According to rVV10, the Li_Se defect (site 2 of 3) in monoclinic zirconium triselenide in P21/m (1 of 24 replaced) has a density of states N(E) averaged over approximately EF ± 0.4 eV of 0.129 states/eV per atom.
According to rVV10, trigonal Sn5Te7 in P-3m1 has a density of states N(E) averaged over approximately EF ± 0.4 eV of 0.601 states/eV per atom, a c11 of 47.59 GPa, a c12 of 34.06 GPa, a c13 of 33.65 GPa, a c33 of 40.70 GPa and a c44 of 0.93 GPa.
At the LDA level, the neutral V_Zn defect (site 3 of 4) in trigonal Zn8IrMg3 in P3m1 (36-atom host supercell) shows a density of states N(E) averaged over approximately EF ± 0.4 eV of 0.258 states/eV per atom.
At the r2SCAN level, the neutral V_Al defect (9-fold site) in tetragonal Al6AuBa in P4/mmm (32-atom host supercell) shows a density of states N(E) averaged over approximately EF ± 0.4 eV of 0.271 states/eV per atom.
At the PBEsol level, the Sc_Ti defect in L12 Pd3Ti (11.1% Sc substitution) (remark: doubtful: the average over energy may be far from the value at the Fermi level itself, and can even change the other way) shows a density of states N(E) averaged over approximately EF ± 0.4 eV of 0.481 states/eV per atom.
At the PBEsol level, tetragonal Ga4ZnMg5 in P4/mmm shows a density of states N(E) averaged over approximately EF ± 0.4 eV of 0.364 states/eV per atom.
According to PBEsol, the neutral Nb_i defect in tetragonal AlIr2NbSr in I-4m2 (25-atom host supercell) has a density of states N(E) averaged over approximately EF ± 0.4 eV of 0.687 states/eV per atom.
According to SOGGA, monoclinic SnTiHf2Te8 in P2/m has a density of states N(E) averaged over approximately EF ± 0.4 eV of 0.410 states/eV per atom.
At the r2SCAN level, the Na_Sr defect in tetragonal ScSrAs in I4/mmm (1 of 10 replaced) shows a density of states N(E) averaged over approximately EF ± 0.4 eV of 0.899 states/eV per atom.
According to PBEsol, orthorhombic Ga4Pd7CoSc2Mg2 in Immm (small pair separation) has a density of states N(E) averaged over approximately EF ± 0.4 eV of 0.512 states/eV per atom and a pair interaction energy (negative = attractive) of -0.115 eV.
At the r2SCAN level, tetragonal PtPdFe6 in P4/mmm (remark: doubtful: this method may have relaxed the cell to another structure than the given one) shows a density of states N(E) averaged over approximately EF ± 0.4 eV of 0.772 states/eV per atom, a degree of spin polarisation around EF of -69.05 %, a largest local magnetic moment (spin contribution) of 3.170 μ_B, a local orbital moment on the most magnetic species of 0.053 μ_B and an excess enthalpy over a mechanical mixture of Pm-3m Fe3Pt and Pm-3m Fe3Pd of -8.649 meV per atom.
According to rMS-RPBEl, the Ge_Pd defect in tetragonal Pd2Ti in I4/mmm (1 of 18 replaced) has a density of states N(E) averaged over approximately EF ± 0.4 eV of 0.535 states/eV per atom.